{"compound": "orthorhombic CaCuGeSi2Sr", "space_group": "#69", "method": "r²SCAN", "electric field gradient Vzz at Ge [×10²¹ V/m²]": 5.80, "EFG asymmetry (Ge)": 0.51, "Ge quadrupolar coupling constant CQ (absolute value) [MHz]": 27.5, "position of the highest-frequency peak in the germanium NQR spectrum [MHz]": 4.49, "electric field gradient Vzz at Si [×10²¹ V/m²]": 2.32, "EFG asymmetry (Si)": 0.71}
{"compound": "CaAuO2", "space_group": "C2/m", "method": "r²SCAN", "electric field gradient Vzz at Ca [×10²¹ V/m²]": 2.73, "EFG asymmetry (Ca)": 0.72, "Ca quadrupolar coupling constant CQ (absolute value) [MHz]": 2.69, "position of the highest-frequency peak in the calcium NQR spectrum [MHz]": 0.546}